First-principles data

formula	case	theory	remark	thermodynamic charge transition level ε(+1/0) above the valence-band maximum of bixbyite In2O3 [eV]
Al substituting for In close to the interface between amorphous Al2O3 and bixbyite In2O3(001)	in bixbyite In2O3, 1.1 Å from interface 1	TASK	one site in one model; the same calculation in HSE06 missed its lab check	0.17